Calculated properties

DFT-LDA gives an AcTe(100) slab (space group Fm-3m, #225) a surface energy σ of 0.5 J/m^2.
r²SCAN gives a Ni3Ca2Si5(101) slab (space group Ibam, #72) (no spin) a surface energy σ of 1.3 J/m^2.
r²SCAN predicts that a GaAu2BO4(114) slab (space group I-4, #82) (remark: perhaps lowered by a distortion) has a surface energy σ of 0.2 J/m^2.
r2SCAN+rVV10 predicts that an AuLa3O(211) slab (space group Pm-3m, #221) has a surface energy σ of 1.0 J/m^2.